Ta2Si (space group Pnma, #62), neutral vacancy on the Ta sublattice (V_Ta) (9-fold site), 24-atom supercell, Si-rich conditions by DFT-PBEsol -> defect formation energy 2.80 eV
MgZn6O7 (space group Imm2, #44), neutral O self-interstitial (O_i), relative to the pure elements, supercell of 28 atoms by r2SCAN+rVV10 -> defect formation energy 1.59 eV
Sc3Cu4Sn2 (space group P31m, #157), neutral vacancy on the Sc sublattice (V_Sc), relative to the pure elements, supercell of 27 atoms by OFR2 (remark: doubtful: it includes the strain energy of another functional's geometry) -> defect formation energy 2.52 eV
Ta2NbMoSe8 (space group P-6m2, #187), neutral Mo on the Ta site (Mo_Ta), relative to the pure elements, supercell of 36 atoms by rVV10 -> defect formation energy 0.45 eV
SnCl2 (space group C2/m, #12), neutral vacancy on the Cl sublattice (V_Cl) (site 2 of 3), 27-atom supercell, Cl-rich conditions by optB86b-vdW (remark: doubtful: it includes the strain energy of another functional's geometry) -> defect formation energy 3.18 eV
In6GaPAs6 (space group P1), neutral Ga-on-As antisite (site 3 of 6), 42-atom cell, from the pure elements by DFT (LDA) (remark: doubtful: it includes the strain energy of another functional's geometry) -> defect formation energy 1.70 eV
LaPd4P2 (space group P4_2/mnm, #136), neutral N interstitial (N_i), relative to the pure elements, supercell of 28 atoms by optB88-vdW (remark: doubtful: it includes the strain energy of another functional's geometry) -> defect formation energy 0.33 eV
Ti4Cu3O12 (space group Im-3, #204), neutral vacancy on the Cu sublattice (V_Cu), relative to the pure elements, supercell of 38 atoms by DFT-r2SCAN -> defect formation energy 3.43 eV